DFT results

| formula | symmetry | functional | energy of mixing ΔE_mix (reference states: In6NP3As2 and In6NSb3As2, both in space group Cm) [meV per atom] |
|---|---|---|---|
| monoclinic In6NSbP2As2 | Cm | DFT-r2SCAN | 19.06 |